Calculated properties

When a surface Al atom (bonded to 3 N, and to Cl of the adsorbate; 0.1 Å below the adsorbate-free surface's top heavy atom; one of 3 alike) beside reacted Si2Cl6 (split into Cl4Si2 (on Al and N) and 2 × Cl (on Al)) on AlN(10-10) (clean surface) (adsorption density 1.08 nm⁻²) is calculated with r2SCAN+rVV10 (remark: other products may be lower), the length of the shortest aluminum–nitrogen bond is 1.78 Å, the max. Al-N bond distance is 1.89 Å and the d(Al–Cl_ads) is 2.36 Å.